SrGaPO in P3m1, on the lattice of BaGaPO by mBEEF -> calculated min. direct gap 1.965 eV
2H-silicon carbide, +0.8% biaxial strain in the (11-20) plane by HSE06 -> calculated min. direct gap 5.145 eV; vs observed: unstrained SiC (cubic, F-43m): smallest direct gap = 6.0 eV (300 K)
SnS2 (tin disulfide) in R-3m by HSE06+D3(BJ) -> calculated min. direct gap 2.275 eV; vs observed: SnS2 (CdI2 type, P-3m1): smallest direct gap = 2.88 eV (single crystal, forbidden direct transitions, optical absorption)
Ga4AlP4Sb in Imm2, -2% biaxial strain in the (001) plane by HSE06 -> calculated min. direct gap 1.369 eV, elastic strain energy 7.648 meV per atom, half-trace of the in-plane stress tensor (compression negative) -2.862 GPa
ordered In0.4Al0.6P in I-4m2 by HSE06 -> calculated min. direct gap 2.365 eV
Au4Sn2Se3STe2 in P1 by r²SCAN0 -> calculated min. direct gap 2.358 eV
SrBePH in P3m1 by r²SCAN0 -> calculated min. direct gap 3.992 eV
GeBi4Te7 in P-3m1 by LDA (VWN) -> calculated min. direct gap 0.489 eV; vs observed: band gap = 0.21 eV (electrical resistivity)